| Compound | Symmetry | System | Method | Highest principal refractive index at 1550 nm |
|---|---|---|---|---|
| In5As3Se3 | Pmm2 | - | r²SCAN+rVV10 with the gap of HSE06, with independent particles | 3.03 |
| AgInSeS | I212121 | - | r²SCAN+rVV10 with the gap of HSE06, with independent particles | 2.67 |
| CuAlSnS4 | Imma | - | r²SCAN with the gap of HSE06, with independent particles | 2.83 |
| ordered InTe0.75S0.25 | P63mc | gap: G0W0, wavelength: 1550, height: 310 | r²SCAN+rVV10 with the gap of G0W0 from r²SCAN, with independent particles | 3.26 |